Simulation summary

- cinnabar HgTe, (0001) in-plane biaxial strain of +2.25%, no out-of-plane cell relaxation: PBE+D3 min. optical phonon freq. at Γ (imag. as negative) 30.96 cm-1
- Ga<sub>5</sub>PAs<sub>4</sub> in R3m: SevenNet-0+D3(BJ) (machine-learned potential) min. optical phonon freq. at Γ (imag. as negative) 39.91 cm-1
- Zr<sub>3</sub>Ag in Pm-3m, -0.5% biaxial strain parallel to (001): MACE-MPA-0 (machine-learned potential) min. optical phonon freq. at Γ (imag. as negative) 98.57 cm-1
- RuPd2NiGe4 in Pm: MACE-MPA-0 (machine-learned potential) min. optical phonon freq. at Γ (imag. as negative) 77.52 cm-1
- SnPbS<sub>2</sub> in P4/mmm, shear strain of +4.5% between the [110] and [001] directions: GGA-PBE min. optical phonon freq. at Γ (imag. as negative) -96.56 cm-1
- cubic perovskite CaSnO<sub>3</sub>: PET-OMat-S (machine-learned potential) min. optical phonon freq. at Γ (imag. as negative) -137.8 cm-1
- NiNbSi<sub>2</sub> in Pmmm: MACE-MPA-0 (machine-learned potential) (remark: doubtful: it relaxed to a cell whose proportions differ from the given one's by over 8%) min. optical phonon freq. at Γ (imag. as negative) -108.0 cm-1
- beta-SnSe in Cmcm: rev-vdW-DF2 min. optical phonon freq. at Γ (imag. as negative) -44.13 cm-1
- Al<sub>2</sub>O<sub>3</sub> in R3m, [0001] axis strained uniaxially by +2.4%: rigid-ion Morse (force field) min. optical phonon freq. at Γ (imag. as negative) 136.5 cm-1
- Hf2Ti2NbN5 in I4mm: PET-OMat-S (machine-learned potential) min. optical phonon freq. at Γ (imag. as negative) 74.31 cm-1
- wurtzite GaAs in P63mc, +1.5% biaxial strain in the (0001) plane, other dimensions held: PET-OMAD-S (machine-learned potential) min. optical phonon freq. at Γ (imag. as negative) 54.56 cm-1
- PbSiC<sub>2</sub> in P3m1: r²SCAN min. optical phonon freq. at Γ (imag. as negative) 143.5 cm-1